formula & symmetry & case & theory & result & experiment \\
\hline
NaYAs$_2$O$_7$ & C2, No. 5 & +2% uniaxial strain parallel to [100] & DFT-PBEsol & lowest zone-center optical phonon frequency (negative if imaginary) -33.09 1/cm; direction-averaged optical dielectric constant 3.118; mean long-wavelength refractive index 1.766 & - \\
GaAlAs$_2$ & P2$_1$/m, No. 11 & - & DFT-PBEsol & lowest zone-center optical phonon frequency (negative if imaginary) 46.42 1/cm; direction-averaged lattice contribution to the thermal conductivity at 300 K 24.50 W m-1 K-1; average κ$_L$ at 300 K (isotopically pure) 24.79 W m-1 K-1 & Al0.5Ga0.5As (alloy, F-43m): thermal conductivity = 11 W/(m K) (alloy) \\
In$_2$TeS$_4$ & C2/m, No. 12 & (001) biaxial strain, ε$_∥$ = -2.25%, ε$_⊥$ = 0 & rVV10 & lowest zone-center optical phonon frequency (negative if imaginary) 29.61 1/cm & - \\
S & Cmme & at 8 GPa & DFT (LDA) & lowest zone-center optical phonon frequency (negative if imaginary) 126.9 1/cm & - \\
Ta$_3$W$_2$Cu & P4/mmm, No. 123 & - & DFT (r2SCAN) & lowest zone-center optical phonon frequency (negative if imaginary) 70.87 1/cm & - \\
Ge$_3$S$_3$SeTe$_2$ & P31m, No. 157 & in the Hf$_3$S$_3$SeTe$_2$ lattice & r2SCAN+D3(BJ) & lowest zone-center optical phonon frequency (negative if imaginary) 18.65 1/cm & - \\
LiTaIrAl & F$\bar{4}$3m, No. 216 & at a pressure of 8 GPa & DFT (r2SCAN) & lowest zone-center optical phonon frequency (negative if imaginary) 186.0 1/cm; direction-averaged optical dielectric constant 18.39; mean long-wavelength refractive index 4.289; birefringence n$_∥$ − n$_⊥$ relative to the optic axis 0.000 & - \\
Zr$_4$Hf$_3$TiGe$_4$ & I$\bar{4}$2m, No. 121 & - & PET-MAD-S 1.6 (machine-learned potential) & lowest zone-center optical phonon frequency (negative if imaginary) 70.30 1/cm & - \\
zinc-blende GaAs & - & +1.5% [110]/[001] shear strain & DFT (r2SCAN) & lowest zone-center optical phonon frequency (negative if imaginary) 264.3 1/cm & - \\
TaSi5C6 & P3m1 & - & PET-OMat-S (machine-learned potential) & lowest zone-center optical phonon frequency (negative if imaginary) 72.44 1/cm & - \\
Mg$_3$CdO$_4$ & P4/nmm, No. 129 & - & SevenNet-0 (machine-learned potential) & lowest zone-center optical phonon frequency (negative if imaginary) 60.59 1/cm & - \\
MoTi$_3$C$_2$Si$_2$ & Pmm2, No. 25 & - & SevenNet-l3i5 (machine-learned potential) & lowest zone-center optical phonon frequency (negative if imaginary) 124.0 1/cm & - \\
Cu$_2$ZnCl$_4$ & I$\bar{4}$2m, No. 121 & - & hybrid DFT (HSE06) & lowest zone-center optical phonon frequency (negative if imaginary) 43.92 1/cm & - \\
GaBrI2 & C2/m & at 4.5 GPa & r2SCAN+D3(BJ) & lowest zone-center optical phonon frequency (negative if imaginary) 32.19 1/cm & - \\
LiIrSe2 & P-3m1 & on the lattice of LiIrS2 & DFT (LDA) & lowest zone-center optical phonon frequency (negative if imaginary) 188.9 1/cm & - \\
TiZnIn$_2$ & P4/mmm, No. 123 & - & DFT-PBEsol & lowest zone-center optical phonon frequency (negative if imaginary) 98.73 1/cm; phonon resistivity ρ$_{ph}$ perpendicular to c at T = 300 K 10.14 μΩ·cm; c-axis electron-phonon resistivity at 300 K 9.403 μΩ·cm; electron-phonon mass enhancement parameter λ 0.161; electron mean free path λ (300 K) 17.32 nm & - \\